## tetragonal RhPtAgAl3 [P4mm]
PW91 results
remark: doubtful: it includes the strain energy of another functional's geometry
formation energy: -0.7 eV per atom

## orthorhombic In2AlP3 [Imm2]
PET-OMAD-S (machine-learned potential) results
ΘD (elastic): 328.2 K

## orthorhombic TaMo [Cmmm]
GGA-PBEsol results
atomic volume: 16 Å³/atom

## cubic LuAl2 [Fd-3m], keeping the LaAl2 lattice
PBEsol+SOC results
mean density of states in a window of roughly ±0.2 eV centred on EF: 0.613 states/eV per atom